Compound & Space group & System & Theory & Remark & Result \\
\hline
α-cristobalite SiO2(101) with 4.9 single silanols per nm² & - & band of the Si-O stretch of O bonded to Si and Sn (mixed with the Sn-O stretch of O bonded to Si and Sn; one mode per cell) at the reacting site before the step Sn-O-H* + HfCl4 → Sn-O-HfCl3* + HCl (earlier: SnCl4 binds at O-H and loses Cl as HCl, then H2O replaces the grafted group's Cl with OH, releasing HCl (three times)), 1.6 nm² cell & rev-vdW-DF2 & not checked against measurements & per-cell infrared absorption intensity for light polarized normal to the surface 420 km/mol \\
amorphous HfO2 with 6.7 OH per nm² & - & O atom (in C4H10O3P; bonded to P, and to Hf of the surface) of reacted BuPO3H2 (split into C4H10O3P (on Hf) and H (on O)), coverage 0.42 per nm² & r2SCAN on r2SCAN+rVV10 geometries & one small patch, and a learned potential made the glass; other products may be lower & ground-state q_Bader(O) -1.48 e; Bader charge of O with the core hole (hole charge included) -0.84 e; adsorbate's uptake of Bader electrons in response to core ionisation (overstates the charge transfer) 0.21 \\
niobium mononitride & P-6m2 & indium diffusion by exchange with a vacancy, on the Nb sublattice, in a pair with one Nb vacancy & r2SCAN & not checked against measurements; activation energies built on it missed their lab check & barrier to migration parallel to the (001) plane 3.14 eV; upper bound on the barrier to 3D long-range migration, E_m 3.50 eV; highest transition-state energy among the impurity hops, referenced to the ground-state impurity–vacancy complex 1.41 eV \\
reaction Ru(CH2CHCHCH2)(PhEt)* + O* → Ru(cyclo[C(CHCH3)CHCHCHCHCH])(CH2CHCHCH2)* + OH* on Ru(0001) precovered with 5.0 O per nm² & - & 1.59 nm² cell, PhEt: ethylbenzene & RPBE//rev-vdW-DF2 & the clean surface's cell may differ in width & change in apparent activation energy relative to the clean surface, both measured from the gas phase 1.12 eV \\
GeS2 glass & - & reaction S-S + NH3 → S-NH2 + H-S of one molecule with one S-S bond, at one 2.06 Å bond picked as typical, with the attacked S bonded to 2 S, and the leaving S to 1 S and 1 Ge at an angle of 96° to the bond & PBE0-D3(BJ) on r2SCAN+rVV10 geometries & not checked against measurements; a learned potential made the glass & pre-reaction complex (PRC) formation energy from the free gas molecule and the empty glass host -0.41 eV \\
alpha-aluminium oxide & R-3c & copper–carbon defect pair (Cu_i–C_O), charge 0, C1 symmetry, atom: the defect's C, with 4 Al and 1 Cu as neighbours & r2SCAN & - & Einstein frequency along the stiffest axis (all other atoms fixed) 890 cm⁻¹; ν̃_E (intermediate-stiffness axis, all other atoms fixed) 820 cm⁻¹; single-atom vibrational frequency in the softest direction with all other atoms frozen 676 cm⁻¹ \\
H-covered Ge(001)-2×1 & - & reaction SiH3CH3(g) + H* → SiH2CH3* + H2(g) (exchange with a surface group; the two bonds swap partners) at a surface Sn atom next to Ge, 2.56 nm² cell & transition-state theory on HSE06-D3(BJ)//r2SCAN+rVV10 & not checked against measurements; a lower path may exist & log10 of the gas-surface reaction rate in s⁻¹ per free site at a reactant gas pressure of 1 Torr and 300 °C -13.4; log10 of the gas-surface reaction rate in s⁻¹ per free site at a reactant gas pressure of 1 Torr and 400 °C -11.0; log10 of the gas-surface reaction rate in s⁻¹ per free site at a reactant gas pressure of 1 Torr and 500 °C -9.2; base-10 logarithm of the rate constant (s⁻¹) at 300 °C, with the adsorbed state as the initial state -6.1; base-10 logarithm of the rate constant (s⁻¹) at 400 °C, with the adsorbed state as the initial state -3.3; base-10 logarithm of the rate constant (s⁻¹) at 500 °C, with the adsorbed state as the initial state -1.3 \\
near-interface Ga vacancy, SiO2 on the polar faces of GaN & - & 5.9 Å inside GaN from its Ga-polar (0001) interface with SiO2 (interface 1), bonded to 4 N & TASK & one site in one model; not converged with the cell's size; an unsure charge correction; the same calculation in HSE06 missed its lab check & thermodynamic charge transition level ε(-1/-2) referenced to the GaN valence band maximum 1.12 eV; thermodynamic charge transition level ε(-2/-3) referenced to the GaN valence band maximum 1.58 eV \\
P63mc phase of AlN incorporating 1.3×10²¹ Pb atoms per cm³ in place of 2.78% of its Al atoms & - & periodic charge-neutral doping, pristine r2SCAN lattice constants, SOC not included & LAK on r2SCAN geometries & not checked against measurements; one dopant per cell can't show mixed charge states & host-band free-carrier density normalised to the dopant density 0.00 \\
Al3 Zr4 & P6/mmm & rearranged defect that started as N on the Zr site, initially on the 2e Zr site & r2SCAN & not checked against measurements; a host atom left its site as it relaxed; it's magnetic in only some functionals & formation energy relative to the most stable N site in the extreme Zr-rich limit, where a native defect has zero formation energy 2.23 eV; formation energy relative to the most stable N site in the extreme Al-rich limit, where a native defect has zero formation energy 0.90 eV; ΔE_f relative to the most stable N site (midpoint chemical potentials) 1.56 eV \\
amorphous In-Zn-O with In:Zn = 1:3 & - & Zn atom (bonded to 3 O; to 4 O without the defect; 2.60 Å from the defect) at an O vacancy (charge +2; the missing O was bonded to 1 In and 3 Zn; nearest metals Zn at 2.2 Å, Zn at 2.2 Å, In at 2.6 Å, Zn at 2.6 Å and Zn at 3.5 Å) & HSE06 on r2SCAN geometries & such values missed their lab check; a learned potential made the glass & ⁶⁷Zn C_Q 54.4 MHz \\
wurtzite aluminium nitride & P6_3mc & vacancy–yttrium defect pair (VAl–YAl), charge 0, spin 3/2, about Cs symmetry, nucleus: Al with 4 N at 1.87 to 1.89 Å, 1.89 Å from the atom with the most spin, mean of 2 alike & DD-PBE0 on HSE06 geometries & the isotropic part lacks core polarization & ²⁷Al isotropic hyperfine coupling constant -8.23 MHz; b(²⁷Al) = (A_∥ − A_iso)/2 0.41 MHz \\
p-OSG (SiCOH) with 2 CH3 per 3 Si (cell composition Si27C18O45H54) & - & reaction Si-O + H2S → Si-SH + H-O of one molecule with one Si-O bond, state: reactant complex, site: one bond picked for low E_TS, r = 1.63 Å, attacked Si coordination: 3 O + 1 C, leaving O coordination: 2 Si at 144° to the bond & r2SCAN+rVV10 & the glass is a bond-switching model & net atomic charge on the attacked Si (Bader) 3.16 e; net atomic charge of the leaving O from Bader analysis -1.65 e; Bader charge of the molecule-derived S 0.06 e; Bader effective charge of the H atom that undergoes transfer -0.03 e \\
gas-phase ligand exchange Mo((CH3)3CN)2(N(CH3)2)2 + SiH2Cl2 → Mo((CH3)3CN)2(N(CH3)2)Cl + SiH2ClN(CH3)2 & - & - & ωB97M-V//ωB97X-D3(BJ) & - & κ_Eck at 100 °C for the highest-lying TS 1; κ_Eck at 200 °C for the highest-lying TS 1; κ_Eck at 300 °C for the highest-lying TS 1; κ_Eck at 400 °C for the highest-lying TS 1 \\
monoclinic zirconium oxide & - & substitutional cobalt on the zirconium site (CoZr), charge -1, spin 2, about C1 symmetry, nucleus: Zr with 7 O at 2.05 to 2.29 Å, 3.82 Å from the atom with the most spin & HSE06 & - & Voronoi atomic spin population ρ 0.010 electrons; s-orbital spin population in the atom's PAW sphere 0.004 electrons; p-orbital spin population in the atom's PAW sphere 0.001 electrons; integrated d spin density inside the atomic PAW sphere 0.006 electrons; f-orbital spin population in the atom's PAW sphere 0.001 electrons \\
O-substituted SiGe (F-43m, Si-site dopant fraction 6.25%, dopant concentration 1.5×10²¹ cm⁻³) & - & ordered alloy, periodic array of neutral dopants, at the undoped r2SCAN lattice, site symmetry mm2, no spin-orbit coupling & TASK on r2SCAN geometries & not checked against measurements; the host is distorted throughout the cell; another form is close in energy, and other methods may prefer it & computed average in-gap impurity band energy relative to the VBM 0.74 eV; computed in-gap impurity band minimum (energy above the VBM) 0.47 eV; computed E_top − E_VBM for the impurity band in the gap 1.10 eV; occupancy of the in-gap impurity band 0.0 %; O-projected weight of the in-gap impurity band 6 %; proportion of the impurity-induced gap states on the oxygen atom's nearest neighbours 49 % \\
CNH* → NH* + C* on Si/Ti-terminated Ti5Si3(0001) & - & - & harmonic transition-state theory on optB88-vdW//rev-vdW-DF2 & the same calculation in rev-vdW-DF2 missed its lab check on barriers; the program warned about an electronic state; an adsorbed atom has sunk below the surface; no saddle was found on the path & log10 of the reverse rate constant in s⁻¹ at 300 °C, per site at unit coverages -16.8 \\
clean Ir(111) & - & C atom (bonded to 3 H and C) of intact adsorbed (1,3-cyclohexadiene)(methylcyclopentadienyl)iridium, adsorption density 0.98 nm⁻² & r2SCAN ΔSCF on r2SCAN+rVV10 geometries & not checked against measurements; partly dissociated, with a bond stretched by over 18% & core-level C 1s binding-energy shift (relative to C bonded to 3 H and C in gaseous Ir(MeCp)(chd), after adding the adsorbate-free surface's work function) -0.81 eV; initial-state part of the C 1s shift (relative to C bonded to 3 H and C in gaseous Ir(MeCp)(chd), after adding the adsorbate-free surface's work function) 1.29 eV \\
cobalt monosilicide & P2_13 & B20 structure, shear on the (001) plane in the [110] direction, all other stress components relaxed to zero & PBEsol & - & shear component of the Cauchy stress at an imposed shear strain of 21% 21.6 GPa; shear component of the Cauchy stress at an imposed shear strain of 22.8% 22.2 GPa; shear component of the Cauchy stress at an imposed shear strain of 23.6% 22.3 GPa; shear component of the Cauchy stress at an imposed shear strain of 24.1% 22.1 GPa \\
gas-phase reaction Ir(Me-amd)3 → Ir(Me-amd)2 + Me-amd & - & Me-amd: N,N'-dimethylacetamidinato & a collision-limit estimate on ωB97M(2)//PBE0-D3(BJ) & not checked against measurements & log10 of an upper bound on the high-pressure rate constant in s⁻¹ at 400 °C -1.9 \\
GaP (F-43m) with Se on 6.25% of the P sites (1.5×10²¹ cm⁻³) & - & periodic array of neutral dopants, at the undoped r2SCAN lattice, site symmetry -43m & r2SCAN & not checked against measurements & mean nearest-neighbour distance of selenium 2.525 Å; distance of Se from the ideal lattice position 0.00 Å; average first-nearest-neighbor (1NN) distance at the host site prior to substitution 2.361 Å \\
amorphous In-Ga-Zn-O (In:Ga:Zn = 3:2:1) & - & O atom (bonded to 2 In and 1 Ga; to 3 In and 1 Ga without the defect; 3.31 Å from the defect) at an O vacancy with one H 2.8 Å away (charge -1; as H on metal; the missing O was bonded to 4 In; the metals nearest to the vacant site are In at 1.7 Å, In at 2.0 Å, In at 2.2 Å, In at 2.4 Å and Ga at 3.4 Å) & HSE06 on r2SCAN geometries & such values missed their lab check; a learned potential made the glass; it may ionize in a larger cell; metals trap two of the electrons, and in HSE06 such forms are almost never as stable as charge +1; the sign means little, as η is near 1 & ¹⁷O quadrupole coupling constant (C_Q) 3.09 MHz \\
Mo(110)-(2×1)-O (θ = 1/2, 3-fold hollow sites) & - & surface Mo atom (bonded to O, H and 10 Mo; 1.2 Å below the adsorbate-free surface's top heavy atom; one of 2 alike) beside reacted SiH2(NEt2)2 (split into C8H21N2Si (on O) and H (on Mo)), adsorption density 0.55 nm⁻² & r2SCAN+rVV10 & other products may be lower & d_Mo-O 2.04 Å; d_Mo-H 2.11 Å; length of the shortest molybdenum–molybdenum bond 2.61 Å; largest bonded Mo–Mo distance 3.21 Å \\
second intermediate in the aqueous cleavage of the Si-Si bond of Si(OH)F-Si on an edge of a ten-atom cage cut from silicon and capped with H, as on a (100) face (a cluster model of silicon) by F⁻ with NH4⁺ & - & 3 further explicit waters, etchant at 1 mol/L, its parts already together, associative path; at this point: with the bond broken and a new group on the center & B3LYP-D4/C-PCM & - & Si(central)–Si(leaving) bond length 4.146 Å \\